Mg5ZnS6 (space group C2/m), -2% uniaxial strain along [100] by r2SCAN => lattice constant a 18.62 Å, lattice constant b 3.670 Å, lattice constant c 6.353 Å, density 3.068 g/cm³, mean distance to the nearest neighbour 2.559 Å, shortest distance from S to its first shell of neighbours 2.534 Å
NaAuBr2 (space group R-3m) by WC => volume 24.7 Å³ per atom
trigonal PbSiGe$_{2}$ (space group P3m1), (0001) biaxial strain, ε = +0.75% by PBE (remark: doubtful) => mean Fermi velocity 3.892 10⁵ m/s
AlB3As4 (space group Imm2) by PBE+D3(BJ) => volume 19.3 Å³ per atom